Calculated properties

Compound; Symmetry; Functional; Conduction-band effective mass [mₑ]
orthorhombic CH3I; Pnma; r2SCAN+rVV10; 0.92
orthorhombic Sn2Tl2RbCl7; Imm2; r2SCAN+rVV10; 1.50
monoclinic Pb2SrBr6; C2/m; r2SCAN+rVV10; 0.57
monoclinic NaHS3; P21; DFT-r2SCAN; 0.83